Calculated properties

r²SCAN gives Ti substituting for Zr (8-fold site) in Zr5GaSn3 (P63/mcm) (1 in 20) a substitution energy of 0.43 eV.
r²SCAN gives Ga$_8$Al$_4$AsPSb$_{10}$ (Cm) an average volume per atom of 27.8 Å³ per atom.
GGA-PBEsol predicts that a neutral K vacancy in KHg2AlS4 (I222) (32-atom cell, from the pure elements) has a formation energy of 4.08 eV.
r²SCAN gives a tungsten atom occupying a scandium lattice site (WSc) in ScTe (scandium monotelluride) (P6$_3$/mmc) (6.25% W-doped) a density of states within about 0.4 eV of the Fermi energy of 0.682 states/eV per atom.
WC gives a germanium atom occupying a carbon lattice site (GeC) (site 1 of 2) in zirconium tantalum carbide ZrTa$_4$C$_3$ (P6$_3$/mmc) (5.56% Ge-doped) a density of states within about 0.4 eV of the Fermi energy of 0.527 states/eV per atom.
HSE12s gives intermetallic MnFe$_7$ (100) (Cmmm) (5.6 Å thick film) (remark: doubtful: it includes the strain energy of another functional's geometry) a surface energy γ of 0.92 J m⁻².
r²SCAN predicts that an aluminum atom occupying a zinc lattice site (AlZn) (site 1 of 2) in intermetallic Ca$_2$Zn$_3$ (Immm) (4.76% Al-doped) has a density of states within about 0.4 eV of the Fermi energy of 0.506 states/eV per atom.
r²SCAN gives CaBiS$_2$Cl (C2/m) a shortest interatomic distance of 2.598 angstrom.
r2SCAN+rVV10 gives Co substituting for Ta in Ta2GaC MAX phase (P63/mmc) (1 in 16) a substitution energy of 2.29 eV.
r²SCAN predicts that SiSn (P$\bar{3}$m1) has a lattice constant a of 4.244 angstrom and a cell length c of 13.92 angstrom.
optPBE-vdW gives In$_2$Ta$_2$CO$_7$ (P1) (far configuration) (remark: doubtful: it includes the strain energy of another functional's geometry) a pair interaction energy E$_{int}$ (negative values indicate attraction) of -0.999 eV.
HISS predicts that intermetallic CaNi$_2$In$_2$ (100) (I4/mmm) (8.6 Å thick film) has a theoretical band gap of 0.00 eV.
GGA-PBEsol gives an indium atom occupying a thallium lattice site (InTl) in palladium thallium fluoride PdTl$_2$F$_6$ (Fm$\bar{3}$m) (site fraction 1/8) a substitution energy of 0.49 eV.
r²SCAN predicts that a chromium atom occupying a silicon lattice site (CrSi) in Mg$_2$SiO$_4$ (magnesium orthosilicate) (P$\bar{3}$m1) (site fraction 1/6) (remark: doubtful) has a largest single-site spin moment (m$_{max}$) of 1.608 μB.
GGA-PBEsol predicts that a cadmium atom occupying a palladium lattice site (CdPd) (site 1 of 2) in D022 NbPd$_3$ (site fraction 1/27) has a density of states within about 0.4 eV of the Fermi energy of 0.511 states/eV per atom.
r2SCAN+D4 gives P substituting for In in wurtzite InN (P63mc) (1 in 24) a substitution energy of 0.17 eV.